Simulation summary

ωB97M-V//ωB97X-D3(BJ) run on gaseous Co(OMe)⁻, anion of: methoxocobalt finished: spin multiplicity of the ground state = 4
scalar-relativistic r2SCAN run on an isolated pair of neutral Fe and In atoms, lowest electronic state found, spin-unrestricted finished: Nα − Nβ at R = 0.3 Å = 1, Nα − Nβ at R = 0.35 Å = 1, Nα − Nβ at R = 0.4 Å = 1, Nα − Nβ at R = 0.5 Å = 1, Nα − Nβ at R = 0.6 Å = 1, Nα − Nβ at R = 0.7 Å = 1
r2SCAN meta-GGA run on W [Im-3m], interstitial H finished: relaxation volume in a 216-site supercell = 2.9 Å3, distance from the point-defect atom to the closest tungsten atom = 1.83 Å, Q_Bader(H), defect atom = -0.59 e
r2SCAN on r2SCAN+rVV10 geometries run on a-SiCN:H with 21 at.% H (modeled as Si₄₆N₃₂C₂₆H₂₈), one NH3 molecule, bottleneck of one supercell, Si7C5N2 ring, centered 1.05 Å from the nearest atom of the pristine host, shortest guest–host distance 1.61 Å for H···H (remark: not checked against measurements; the glass is a bond-switching model; for the intact gas, which may also react with the glass; one of the path's saddles is unconfirmed, so the barrier may be too low; a lower path may be missing) finished: permeation activation energy EP (maximum along the most favorable pathway through the glass, measured from the free gas) = 2.82 eV, bottleneck energy of the easiest diffusion path through the glass, relative to the most stable site = 3.24 eV
rev-vdW-DF2//r2SCAN+rVV10 run on clean (111) facet of Cu, reaction [CO2]H* + RuO4 → [CO2]ORuO2(OH)* at a full inhibitor layer of HCOOH (bound by HCOOH → CHO2* + ½ H2; 6.7 per nm²), cell footprint 1.48 nm² (remark: not checked against measurements) finished: ETS relative to the separated reactants = 0.09 eV, activation energy from the adsorbed state = 0.99 eV, reaction energy before product desorption, relative to the separated reactants = -1.13 eV
optB88-vdW//rev-vdW-DF2 run on decomposition of adsorbed star-like C4 to adsorbed CCC and an adsorbed C atom over Al-terminated Al₃Ta(110), star-C4: three bare carbon atoms around a fourth (remark: the same calculation in rev-vdW-DF2 missed its lab check) finished: ETS − EIS, with the adsorbed reactant as initial state = 1.06 eV
HSE06 on r2SCAN geometries run on low-density amorphous InGaZnO₄ (4.75 g/cm³), O atom (neighbours Ga at 1.86 Å (which has 4 O), In at 2.13 Å (5 O), In at 2.24 Å (5 O), In at 2.25 Å (5 O); 2.49 Å from the defect) at an O vacancy holding two H (charge 0; as two H on metals; the missing O was bonded to 2 In and 1 Ga; nearest metals Ga at 1.7 Å, In at 2.0 Å, In at 2.4 Å, Ga at 3.3 Å and Zn at 3.8 Å) (remark: such values missed their lab check; a learned potential made the glass) finished: NQCC C_Q for ¹⁷O = 2.41 MHz, asymmetry parameter of the nuclear quadrupole interaction = 0.55
r2SCAN+rVV10 run on vacancy-compensated Ba-doped Pca2₁ Hf₀.₅Zr₀.₅O₂, Ba on 3.12% of cation sites and vacancies on 1.56% of O sites, (001) thin film under +2% epitaxial strain, equal biaxial, one Zr₁₆Hf₁₅BaO₆₃ SQS supercell, single-domain, Cartesian 1 along the longest lattice vector of the polar cell, 3 along +P with fluorite as the zero of polarization finished: clamped-ion piezoelectric constant e33 = 0.56 C/m2, e33^int = -2.70 C/m2, unrelaxed-ion elastic constant C33 = 406 GPa
binary-encounter-Bethe (BEB) theory on Hartree-Fock orbitals with an ωB97M-V threshold run on gaseous Zr(iPr)Cl3, name: trichloro(isopropyl)zirconium (remark: not checked against measurements; Hartree-Fock's electronic state may differ from DFT's) finished: peak electron-impact total ionization cross section (TICS) = 20.6 Å², electron energy at which the ionization cross section peaks = 74 eV
r2SCAN+rVV10 run on unpassivated Ir(111) surface, reaction Ta(NMe2)5 → Ta(NMe2)4* + NMe2* (dissociative adsorption), cell cross-section 1.02 nm² parallel to the surface (remark: crowded by its periodic images) finished: ZPE correction to the activation barrier, relative to the adsorbed state = -0.02 eV, change in the transition-state energy on including ZPE, versus separated reactants = -0.03 eV
HSE06 on r2SCAN+rVV10 geometries run on polar Pca2₁ Hf₀.₅Zr₀.₅O₂ with cation-site Al and anion-site F fractions of 12.5% and 6.25% respectively, fully relaxed, one Hf₁₄Zr₁₄Al₄O₆₀F₄ SQS, uniform switching through the tetragonal P4_2/nmc structure (remark: a more distorted form of the stress-free polar phase is lower; the tetragonal structure is distorted) finished: calculated band gap Eg (at the transition state) = 5.81 eV
optB88-vdW//rev-vdW-DF2 run on cyclo[CH₂CH₂CH₂CH₂CH₂]/tetragonal MoSi₂(112) (Si-terminated) (remark: the same calculation in rev-vdW-DF2 missed its lab check) finished: Ead (negative = bound) = -0.52 eV, E_f (vs. CH₄(g), H₂(g)) = 2.96 eV
r2SCAN meta-GGA run on polar orthorhombic hafnium oxide [Pca2₁, #29], Hᵢ–Si_{Hf} complex, most stable configuration of each charge state (remark: not checked against measurements) finished: ΔV_rel (q = +1, EF = EV) = -1.3 Å3, relaxation volume in charge state +1 with the Fermi level at the conduction band minimum = 0.5 Å3, rate of change of the formation energy with equibiaxial tensile strain in (001), charge +1, Fermi level at the top of the valence band = 7 meV/%, strain derivative of the defect formation energy under uniaxial tension along [100], charge state +1, Fermi level at the VBM = -116 meV/%
rev-vdW-DF2 run on CH₂NH on Al-terminated gamma-TiAl(110) finished: ΔE_ZPE upon adsorption = 0.04 eV, q_ads (Bader) = -1.53 e, work function change upon adsorption at one adsorbate per 1.37 nm² = -0.37 eV, wavenumber of the stiffest harmonic adsorbate mode = 3377 cm⁻¹
r2SCAN+rVV10 on rev-vdW-DF2 geometries run on Si(111) with a full monolayer of atomic H in atop positions, ordered monolayer of the alkyne C20H38 (Si-H* + R-C≡CH → Si-CH=CHR*, R = octadecyl) (remark: not checked against measurements; a small difference, which magnifies errors) finished: reaction energy per additional molecule as coverage goes from 3.13 to 3.91 nm⁻² (negative if favourable) = -4.0 eV, reaction energy per additional molecule as coverage goes from 3.91 to 5.21 nm⁻² (negative if favourable) = -1.0 eV
rev-vdW-DF2 run on transfer of one N(CH₃)₂ ligand from adsorbed Al(N(CH₃)₂)2 to the Al/Rh-terminated RhAl(110) surface to leave adsorbed Al(N(CH₃)₂) finished: Al-N bond length in the transition state (breaking bond) = 2.64 Å, rigid-slab imaginary frequency at the first-order saddle point, given as a positive number = 158 cm⁻¹, net atomic Bader charges summed over the adsorbate in the transition state = 0.41 e, zero-point energy contribution to the forward activation barrier = -0.06 eV
r2SCAN meta-GGA run on C [Fd-3m], under a constant hydrostatic pressure of 4 GPa, in tension along [100], other stresses relaxed, stress and strain counted from the hydrostatic state (remark: past the first instability in r2SCAN) finished: volumetric strain at a tensile strain of 32.5% = 36.8 %, volumetric strain at a tensile strain of 35% = 40.6 %, volumetric strain at a tensile strain of 37.5% = 44.5 %, volumetric strain at a tensile strain of 40% = 48.7 %, volumetric strain at a tensile strain of 42.5% = 52.4 %
r2SCAN meta-GGA run on beta-Ga2O3 [C2/m], C on O's site next to Zn on Ga's site, charge +3, at a 4-fold site of Ga and a 3-fold site of O, C1 symmetry, atom: the defect's C, with 3 O as neighbours finished: highest single-atom vibrational wavenumber with all other atoms frozen = 1303 cm⁻¹, second-highest vibrational wavenumber from the single-atom partial Hessian (all other atoms frozen) = 1184 cm⁻¹, Einstein wavenumber along the softest principal axis (all other atoms fixed) = 693 cm⁻¹
r2SCAN+rVV10 run on rhombohedral antimony telluride [R3̄m, #166], point defect Ti_{Sb} finished: shortest Ti–Te bond length, q = +1 = 2.82 Å, off-center displacement of Ti (charge state +1) = 0.23 Å, shortest Ti–Te bond length, q = 0 = 2.83 Å, off-center displacement of Ti (charge state 0) = 0.22 Å
ωB97M(2)//PBE0-D3(BJ) run on gas-phase reaction Lu(OtBu)3 → Lu(OtBu)2 + OtBu (remark: not checked against measurements) finished: bond dissociation energy at 298 K (as an enthalpy) = 443.7 kJ mol⁻¹
ωB97M-V//ωB97X-D3(BJ) run on gas-phase protolysis IrCp(CO)2 + CH3OH → Ir(CH3O)(CO)2 + CpH (remark: this method missed its lab check on transition metals' reaction enthalpies) finished: enthalpy of reaction at 298 K = 166.3 kJ mol⁻¹, Gibbs free energy of reaction at 100 °C and 1 bar = 158.5 kJ mol⁻¹, Gibbs free energy of reaction at 200 °C and 1 bar = 156.7 kJ mol⁻¹, Gibbs free energy of reaction at 300 °C and 1 bar = 155.0 kJ mol⁻¹, Gibbs free energy of reaction at 400 °C and 1 bar = 153.3 kJ mol⁻¹
rev-vdW-DF2 run on formation of cyclo[CH₂CH₂CH₂CH₂CH]* and H* from cyclo[CH₂CH₂CH₂CH₂CH₂]* on the CoAl(110) facet with Al/Co termination (remark: this method missed its lab check) finished: ETS − EIS, with the adsorbed reactant as initial state = 0.64 eV, ETS relative to the gas-phase reactant = 0.11 eV
PBEsol on r2SCAN+rVV10 geometries run on Ba-doped SrTiO₃ perovskite (3 Ba replacing Sr per 4 f.u.), lowest arrangement found, (001) film at -1% biaxial strain, space group Pm, pseudocubic axes a ≤ b (remark: not checked against measurements; functionals give different space groups; for one orientation of the dopants) finished: mean Born dynamical charge of titanium in the a direction = 6.94 e, site-averaged b-axis Born effective charge of titanium = 6.94 e, site-averaged BEC of Ti along c = 5.81 e, mean Born dynamical charge of oxygen in the a direction = -3.22 e, site-averaged b-axis Born effective charge of oxygen = -3.22 e, site-averaged BEC of O along c = -2.87 e
r2SCAN ΔSCF on r2SCAN+rVV10 geometries run on uncovered (0001) face of ruthenium, C atom (in C8H20N2Si; bonded to 3 H and C; one of 4 alike) of reacted SiH2(NEt2)2 (split into C8H20N2Si (on Ru) and 2 × H (on Ru)), at a coverage of 0.63/nm² (remark: its lab check passed, but had no case like this; other products may be lower; a charge-transfer final state, so the main line may lie higher) finished: C 1s BE (vs. EF, one-point calibration to experiment) = 284.95 eV